Simulation summary

We ran r2SCAN+D3(BJ) on O (oxygen) [I4/mmm] and found that its DOS within ~0.2 eV of EF is 0.379 states/eV per atom and its avg. Fermi velocity vF is 5.712 10⁵ m/s.

When MgCoGa [P4/nmm] is calculated with PBEsol, the DOS within ~0.2 eV of EF is 0.396 states/eV per atom, the modulus of rigidity (Hill average) is 35.22 GPa, the Young's modulus E in the Hill approximation is 92.40 GPa, the C11 is 135.2 GPa, the C12 is 51.43 GPa and the C13 is 55.99 GPa.

When TlPtBiO6 [P312] is calculated with SOGGA, the DOS within ~0.2 eV of EF is 0.182 states/eV per atom.

When Nb2VCr2N5 [R3m] is calculated with r2SCAN, the DOS within ~0.2 eV of EF is 0.500 states/eV per atom, the spin polarization P close to the Fermi level is 40.84 % and the maximum local spin moment is 2.760 μ_B.

When Hf2ZrSe3Te3 [P3m1] is calculated with vdW-DF3-opt1, the DOS within ~0.2 eV of EF is 0.260 states/eV per atom.

We ran PBEsol on Sr2Rh4NiSn3 [P-4m2] and found that its DOS within ~0.2 eV of EF is 0.628 states/eV per atom.

When BeSn2ZnTe4 [C2/m] is calculated with r2SCAN, the DOS within ~0.2 eV of EF is 0.255 states/eV per atom.

When NbW2Pt2Al4 [C222] (at 4 gigapascals) is calculated with r2SCAN (remark: doubtful: the average over energy may be far from the value at the Fermi level itself, and can even change the other way), the DOS within ~0.2 eV of EF is 0.627 states/eV per atom.

We ran r2SCAN on Ti5Au [C2/m] and found that its DOS within ~0.2 eV of EF is 1.548 states/eV per atom.

When BaTaO2 [C2/m] is calculated with r2SCAN+rVV10, the DOS within ~0.2 eV of EF is 0.815 states/eV per atom and the avg. Fermi velocity vF is 2.873 10⁵ m/s.

We ran r2SCAN on La4Al3Ga [C2/m] and found that its DOS within ~0.2 eV of EF is 0.439 states/eV per atom, its modulus of rigidity (Hill average) is 34.83 GPa, its Young's modulus E in the Hill approximation is 86.26 GPa, its ν (Hill average) is 0.238, its polycrystalline longitudinal sound velocity is 4.261 km/s and its polycrystalline transverse sound velocity is 2.498 km/s.

We ran MS-PBEl on In4NAs2Sb [R3m] and found that its DOS within ~0.2 eV of EF is 0.110 states/eV per atom.

When La2OsRhSi4 [Amm2] is calculated with vdW-DF-C09, the DOS within ~0.2 eV of EF is 0.451 states/eV per atom.

We ran HSE06 on Ba2CuCd4Al3 [P-4m2] and found that its DOS within ~0.2 eV of EF is 0.379 states/eV per atom.

We ran PBEsol on NaFeP [P4/nmm] (at 1.5 gigapascals) and found that its DOS within ~0.2 eV of EF is 0.406 states/eV per atom.

When Ti3Pd2PtGe2Si [Amm2] (uniaxial strain ∥ [001]: +3%, transverse dimensions constant) is calculated with OFR2, the DOS within ~0.2 eV of EF is 0.523 states/eV per atom.